DFT results

When Ga substituting for Al at the (111) coherent twin boundary in Al3 Sc1 (space group Pm-3m, No. 221) (mirror-type twin boundary, with respect to the same species on its bulk site) is calculated with PBEsol on rescaled r²SCAN geometries (VASP) (remark: not checked against measurements), the site energy at 0.0 Å from the fault center with 8 Al and 4 Sc neighbors is -0.034 eV and the site energy at 2.3 Å from the fault center with 8 Al and 4 Sc neighbors is 0.019 eV.